Simulation summary

## WC-type molybdenum mononitride, uniaxial strain ε = +1% along [1-100]
PET-MAD-S 1.6 (machine-learned potential) results
remark: without LO-TO splitting
highest phonon wavenumber at q = 0 (without LO–TO splitting): 395 1/cm

## Pb2SeTe [P4/mmm], -0.75% uniaxial strain along [110]
DFT-PBE results
remark: without LO-TO splitting
highest phonon wavenumber at q = 0 (without LO–TO splitting): 78 1/cm